compound & symmetry & system & method & remark & result \\
\hline
CaMg$_{2}$Bi$_{2}$ & P$\bar{3}$m1 & interstitial H (H$_\text{i}$) & HSE & - & ε(+1/−1) − E$_{v}$ 0.12 eV; E$_{c}$ − ε(+1/−1) 1.00 eV \\
ZrS3 & P21/m & P on S's site, site 2e at 0.03 0.25 0.83 & r2SCAN+rVV10 with HSE06 band edges & - & ε(0/−1) − E$_{v}$ 1.26 eV; E$_{c}$ − ε(0/−1) 0.72 eV \\
Ga2AlN3 & Imm2 & interstitial N & HSE & - & ε(+2/+1) − E$_{v}$ 0.27 eV; E$_{c}$ − ε(+2/+1) 3.50 eV; ε(+1/0) − E$_{v}$ 2.31 eV; E$_{c}$ − ε(+1/0) 1.46 eV; ε(0/−1) − E$_{v}$ 2.63 eV; E$_{c}$ − ε(0/−1) 1.14 eV \\
wurtzite ZnO & P63mc & interstitial Zn & r2SCAN with HSE06 band edges & further charges may be stable & ε(+2/+1) − E$_{v}$ 2.40 eV; E$_{c}$ − ε(+2/+1) 0.13 eV; E$_{c}$ − ε(+1/0) 0.03 eV \\
NaP & P2$_{1}$2$_{1}$2$_{1}$ & missing Na atom (VNa), Wyckoff position 4a (0.16, 0.33, 0.78) & r2SCAN with HSE06 band edges & - & ε(0/−1) − E$_{v}$ 0.06 eV; E$_{c}$ − ε(0/−1) 1.49 eV \\
Sb$_{2}$SeS$_{2}$ & Pnma & missing Se atom (VSe) & r2SCAN+rVV10 with HSE06 band edges & further charges may be stable; By its imaginary polar vibration the perfect crystal would distort at 0 K, and these numbers are for the undistorted form & ε(+2/0) − E$_{v}$ 0.17 eV; E$_{c}$ − ε(+2/0) 0.57 eV \\
delafossite CuRhO$_{2}$ & R$\bar{3}$m & Cu-on-Rh antisite defect (CuRh) & r2SCAN with HSE06 band edges & further charges may be stable & ε(−1/−2) − E$_{v}$ 2.23 eV; E$_{c}$ − ε(−1/−2) 0.02 eV \\
Sr2MgH6 & P-3m1 & Li on Sr's site & HSE & - & ε(+1/−1) − E$_{v}$ 1.38 eV; E$_{c}$ − ε(+1/−1) 2.34 eV \\
monoclinic HfO$_{2}$ & P2$_{1}$/c & pair made of Sr on the Hf site and W on the Hf site (SrHf–WHf) & HSE & the host may rearrange around Sr_Hf–W_Hf(+2) & ε(+2/0) − E$_{v}$ 0.79 eV; E$_{c}$ − ε(+2/0) 4.90 eV \\
Cu2HgGeSeS3 & Cm & La on Hg's site & HSE & - & ε(+1/0) − E$_{v}$ 0.94 eV; E$_{c}$ − ε(+1/0) 0.00 eV \\
stannite Cu2HgGeS4 & I-42m & Cu vacancy & DD-RSH-CAM & - & ε(0/−1) − E$_{v}$ 0.04 eV; E$_{c}$ − ε(0/−1) 1.41 eV \\
corundum (Al$_{2}$O$_{3}$) & - & pair made of Cl on the O site and Zr on the Al site (ClO–ZrAl) & PBE0 & Cl_O–Zr_Al(-1) has rearranged away from the named sites; the host may rearrange around Cl_O–Zr_Al(-1) & ε(0/−1) − E$_{v}$ 7.74 eV \\